Calculations on dissociation of adsorbed cyclo[CH(SiI)CHCHCHCH] into adsorbed cyclo[CH(Si)CHCHCHCH] and adsorbed I on the Ni/Si-terminated NiSi(010) slab (axis convention b < a < c) with harmonic transition-state theory on rev-vdW-DF2 (remark: this method missed its lab check on barriers; the saddle has no imaginary mode on a rigid slab) yield a log10 kf(200 °C) in s⁻¹ of 10.0, a log10 kf(300 °C) in s⁻¹ of 10.5, a log10 kf(400 °C) in s⁻¹ of 10.8 and a 300 °C reverse rate constant per site at unit coverages, log10(k/s⁻¹) of 9.3.

With HSE06 on r2SCAN geometries, we obtain for an O atom (neighbours Ga at 1.84 Å (which has 4 O), Zn at 2.01 Å (3 O), Zn at 2.07 Å (4 O), In at 2.23 Å (6 O); 2.29 Å from the defect) at an O vacancy (charge +2; the missing O was bonded to 1 Ga and 2 Zn; nearest metals Zn at 2.0 Å, Ga at 2.4 Å, Zn at 2.7 Å, Zn at 2.8 Å and Ga at 3.3 Å) in In-Ga-Zn oxide (amorphous, 2:1:3 metal atomic ratio) (remark: such values missed their lab check; a learned potential made the glass; includes a lasting rearrangement of the glass) a NQCC C_Q for ¹⁷O of -2.72 MHz and an asymmetry parameter η of the electric field gradient tensor of 0.33.

Calculations on perovskite BaTiO3 with 2 Gd for Ba and 1 Ba vacancy in 8 formula units (lowest arrangement found, stress-free, space group P4mm, pseudocubic axes a ≤ b ≤ c) with DFT (LDA) (remark: the same calculation in r2SCAN+rVV10 missed its lab check; functionals give different forms of the perovskite cell; the cell is polar, so this may be a frozen ferroelectric's response) yield a soft-mode frequency ωs in the a direction of 186 cm⁻¹, a soft TO mode frequency for E ∥ b of 186 cm⁻¹, a soft-mode frequency ωs in the c direction of 184 cm⁻¹, a soft-mode share of the a-axis lattice permittivity of 0.33, a fractional soft-mode contribution to ε_ion along b of 0.33 and a c-axis soft-mode contribution normalized to the c-axis ionic dielectric constant of 0.30.

Calculations on a bismuth dopant on a boron site in hexagonal HfB₂ [P6/mmm] with PBEsol on r2SCAN geometries (remark: not checked against measurements; may not be converged with the cell's size) yield a dissolution energy of Bi with elemental bulk Bi and B as reference states of 11.36 eV.

With RPBE on r2SCAN geometries, we obtain for a platinum dopant on a molybdenum site in hexagonal MoP [P-6m2] (rich limits set by the pure elements or spontaneous vacancies, ignoring other compounds) (remark: not checked against measurements) a solution energy of Pt under Mo-rich conditions, relative to bulk Pt of 2.01 eV and a solution energy of Pt under P-rich conditions, relative to bulk Pt of 0.76 eV.

With hybrid DFT (HSE06), we obtain for a chromium dopant on an aluminum site in cubic ordered AlSb₀.₇₅As₀.₂₅ [P-43m] (an ordered alloy, with the pure elements as reservoirs) (remark: a hybrid suits this metal reservoir poorly; not checked against measurements) a defect formation energy at mid-gap of 1.45 eV, a defect charge state q (EF at midgap) of -1 e, a defect formation energy ΔHD,q (q = 0, EF = EV) of 1.46 eV and a defect formation energy ΔHD,q (q = -1, EF = EV) of 2.16 eV.

With DFT (PBEsol), we obtain for Sc/W co-doped tetragonal ZrO₂ (P42/nmc) with 6.25% Sc and 3.12% W on the cation sites (stress-free, one quasi-random Zr29Sc2WO64 cell) (remark: not checked against measurements; the cell is held, and may deform if free) an average high-frequency dielectric constant ε∞ of 5.60.

Calculations on the aqueous cleavage of the Si-O bond of Si(CH3)2-O in the ring Si(CH3)2O(SiH2O)3 (a cluster model of a low-k organosilicate) by F⁻ (3 further explicit waters, etchant at 1 mol/L, associative path) with ωB97M-V/C-PCM//B3LYP-D4 (remark: this method missed its lab check) yield a ΔGRC relative to isolated reactants (T = 25 °C) of 46.8 kJ mol⁻¹, a ΔG of TS1 for Si-F bond formation at 25 °C with respect to the separate reactants of 62.3 kJ mol⁻¹, a Gibbs energy of the addition intermediate at 25 °C measured from the isolated reactants of 58.0 kJ mol⁻¹, a free energy of the second transition state (Si–O bond breaking) relative to the isolated reactants at 25 °C of 77.2 kJ mol⁻¹ and a Gibbs free energy of the product complex relative to the separated reactants at 25 °C of 58.8 kJ mol⁻¹.

With r2SCAN ΔSCF on r2SCAN+rVV10 geometries, we obtain for a C atom (bonded to H, 2 C and Zr; one of 5 alike) of intact adsorbed ZrCp(NMe2)3 on Si(100)-(2×1), with one F on each dimer atom (coverage 0.85 per nm²) (remark: not checked against measurements; at best metastable, as a reacted form is lower) a C 1s XPS binding-energy shift vs. the C with H, 2 C and Zr neighbors in gas-phase CpZr(NMe2)3 of 0.87 eV, an initial-state part of the C 1s shift (relative to C bonded to H, 2 C and Zr in gaseous ZrCp(NMe2)3) of 1.84 eV and a final-state (screening) part of the C 1s shift (relative to C bonded to H, 2 C and Zr in gaseous ZrCp(NMe2)3) of -0.97 eV.

Calculations on dissociation of adsorbed WF₆ into WF₅* and F* on Si-terminated WSi₂(112) (tetragonal phase) bearing 4.8 CH₃ per nm² (1.24 nm² cell) with rev-vdW-DF2 (remark: this method missed its lab check on clean surfaces' barriers; the layer rearranges into a higher form than its reference, and a lower one may exist; DFT didn't follow the whole path) yield an activation energy from the adsorbed reactant of 1.75 eV and a transition-state energy relative to the gas-phase reactant of 1.27 eV.

With DFT (r2SCAN), we obtain for molybdenum substituting for nickel at the coincidence interface of NiAl(110) with body-centered cubic tantalum (110) (one solute atom per 0.70 nm², matched at 2:3 surface cells, rotated by 0°, Ta strained by 0.1% and 0.1%) (remark: not checked against measurements; an idealized interface, with no sites tried inside the Ta) a solute binding energy at the most stable site relative to a substitutional site in bulk NiAl, negative if bound of -0.67 eV.

Calculations on an ordered monolayer of the aminosilane C15H35NOSi (O-H* + R-SiMe2(NMe2) → O-SiMe2R* + HNMe2, R = 11-hydroxyundecyl) on 4H-SiC (0001) bearing a single OH on each uppermost Si atom (2.44 molecules per nm², 1 per cell) with optB88-vdW on rev-vdW-DF2 geometries (remark: this kind of calculation missed its lab check; on the hexagonally stacked one of this polytype's two terraces; such changes were mostly too negative; the uncoated slab has two close forms, which differ in work function) yield a WF shift vs. uncoated substrate (flat-band vacuum-level step) of 0.62 eV.

With rev-vdW-DF2//r2SCAN+rVV10, we obtain for the etch step (*NH)SiF(CH3)2 + HCl(g) → *NH2 + SiClF(CH3)2(g) (HCl breaking the last Si-N back bond) on hydroxylated α-cristobalite SiO₂(101) (4.9 OH/nm², single silanols) (1.63 nm² cell) (remark: not checked against measurements) a reaction energy from separated reactants to separated products of -0.12 eV, an energy of reaction from infinitely separated reactants to surface-bound products prior to desorption of -0.56 eV and a desorption energy of the gas-phase product of 0.44 eV.

With HSE06 ΔSCF on r2SCAN+rVV10 geometries, we obtain for a Ga atom (bonded to 3 Br, and to O of the surface) of intact adsorbed GaBr3 on hydroxylated α-Al₂O₃ (0001) facet with bridge-bonded OH at a surface concentration of 15.3/nm² (coverage 0.73 per nm²) (remark: not checked against measurements) an EB(Ga 2p3/2) − EB(Ga 2p3/2 of Ga bonded to 3 Br in gas-phase GaBr₃) of -2.69 eV.

Calculations on the silver–vacancy complex (Ag_{Zn}–V_{S}) in zinc blende ZnS [F-43m] (in its lowest form at each charge) with DD-r2SCAN (remark: not checked against measurements) yield a (−1/+1) defect level above the top of the valence band of 1.83 eV, a pressure coefficient of the (+1/-1) charge transition level with respect to the valence band edge of -139 meV/GPa and a pressure coefficient of EC − ε(+1/-1) of 201 meV/GPa.

Calculations on Na migration by the vacancy mechanism in Ni2Al3 [P-3m1] (on Al's site, paired with a vacancy of Al) with DFT (r2SCAN) yield a Bader charge on Na at the saddle point of 0.73 e, a magnetic moment of Na at the transition state of 0 Bohr magnetons, a relaxation volume at the saddle point of 5.0 Å³, a minimum Na-Ni distance at the transition state of 2.51 Å and a minimum Na-Al distance at the transition state of 2.76 Å.

Calculations on an aluminum dopant on a boron site in h-BN [P6₃/mmc] (net spin 0 μB at charge 0 and 1 μB at charge -1) with hybrid DFT (HSE06) (remark: one charge is never the lowest (negative U); such values missed their lab check) yield a relaxation energy in charge state 0, from the equilibrium geometry of charge state -1 of 1.92 eV.

Calculations on the decomposition of AlH(CH₃)₂* to Al(CH₃)₂* + H* over Al/Co-terminated CoAl(110) in the presence of preadsorbed atomic chlorine (6.6 atoms/nm²) (0.91 nm² cell) with rev-vdW-DF2 (remark: this method missed its lab check on clean surfaces' barriers; it binds differently on the clean surface) yield a ΔETS relative to the clean surface (gas-phase reference for both) of 0.74 eV.

Calculations on planar-constrained hexagonal h-ZnO with 4.17% of the cations replaced by Li and 4.17% by Sc (stress-free, one quasi-random Zn44Li2Sc2O48 cell) with HSE06 on r2SCAN+rVV10 geometries (remark: not checked against measurements) yield a total energy difference with respect to the wurtzite phase of 101.8 meV per formula unit.

With RPBE, we obtain for Bi_1 on Pt(100) (remark: the same calculation in r2SCAN+rVV10 missed its lab check on barriers) a hopping diffusion barrier E_hop along the lowest-barrier direction of 0.945 eV.

Calculations on the reaction Si-O + HBr → Si-Br + H-O of one molecule with one Si-O bond in amorphous SiO₂ with one OH group per six Si atoms (Si₃₆O₇₅H₆ model) (at one 1.61 Å bond picked as typical, with the attacked Si bonded to 4 O, and the leaving O to 2 Si at an angle of 156° to the bond) with r2SCAN+rVV10 (remark: the glass is a bond-switching model) yield a calculated zone-center band gap of the bare supercell before adding the molecule of 6.12 eV, a calculated Eg(Γ) of the cell in the reactant complex of 5.20 eV, a calculated E_LUMO − E_HOMO at Γ for the TS cell of 4.50 eV and a calculated band gap Eg of the simulation cell (Γ point, product) of 5.51 eV.

Calculations on the band of the C-H stretch of CH3 bonded to Si and W (the lower in wavenumber of 2 such; 2 modes per cell) at the reacting site after the step SiMe3(NMe2) → SiMe3* + NMe2* on bare W(110) surface (1.1 nm² cell) with rev-vdW-DF2 (remark: the product may have lower forms) yield an avg. bond length (stretching bonds) of 1.138 Å.

Calculations on the reaction Ge-H* + ZrCp(NMe2)3 → Ge-NMe2* + ZrH(C5H5)(NMe2)2 (ligand's swap with surface hydrogen) on H-covered Ge(100)-(2×1) at 1 ML (one H per dimer atom) (1.28 nm² cell) with transition-state theory on HSE06-D3(BJ)//r2SCAN+rVV10 (remark: not checked against measurements; a lower path may exist; the products lie above the transition state) yield a log10 k_ads→TS (k in s⁻¹) at 100 °C of -1.0, a log10 k_ads→TS (k in s⁻¹) at 200 °C of 1.6, a log10 k_ads→TS (k in s⁻¹) at 300 °C of 3.4 and a log10 k_ads→TS (k in s⁻¹) at 400 °C of 4.6.

With DFT (r2SCAN), we obtain for interstitial Mn in α-Si3N4 [P31c] a nearest-neighbour Mn–Si distance, charge state -3 of 2.16 Å.